Calculated properties

Mg$_2$Sn$_2$As$_3$P (C2), silver in an interstitial position
functional: DFT (r2SCAN)
remark: may include the filling of a band
binding energy of a single interstitial Ag atom: -1.85 eV

Al$_2$GeO$_5$ (Pnnm), silver in an interstitial position
functional: DFT (r2SCAN)
binding energy of a single interstitial Ag atom: -2.77 eV
relaxation volume of one Ag interstitial: 3.8 Å3
change in total magnetic moment of the cell on adding one Ag atom: 1 μ_B

β-CdP2 (P43212), interstitial Ag
functional: DFT (r2SCAN)
remark: may include the filling of a band
binding energy of a single interstitial Ag atom: -1.97 eV

strontium aluminosilicate (C2/c), silver in an interstitial position
functional: DFT (r2SCAN)
binding energy of a single interstitial Ag atom: -3.46 eV
relaxation volume of one Ag interstitial: 14.4 Å3
change in total magnetic moment of the cell on adding one Ag atom: 1 μ_B